Calculated properties

ordered Cs$_{0.5}$K$_{0.5}$Cl in #123
functional: PBE
excess enthalpy over a mechanical mixture of Fm$\bar{3}$m KCl and Fm$\bar{3}$m CsCl: 38.36 meV per atom